tetragonal AlN (aluminum nitride) [P42/mnm, tetragonal], N vacancy
functional: r2SCAN with HSE06 band edges
ZPL (h⁺ capture at q = 0): 4.09 eV
reorganization energy for hole capture by the q = 0 defect: 0.88 eV
mean phonon energy ħω for hole capture at q = 0: 64 meV
HR factor S, lower limit (h⁺ capture, charge state 0): 13.7
classical barrier ΔE_b for non-radiative hole capture in the 0 charge state: 2.93 eV
emission peak energy for radiative hole capture in charge state 0: 3.21 eV